Computed values

With DFT-LDA, we obtain for a nanosheet of SnTi$_{2}$ZrSe$_{8}$ a work function φ of 5.94 eV.

With HSE, we obtain for hexagonal Zn$_{4}$Cd$_{6}$Sr (P-6m2) a calculated bandgap of 0.00 eV.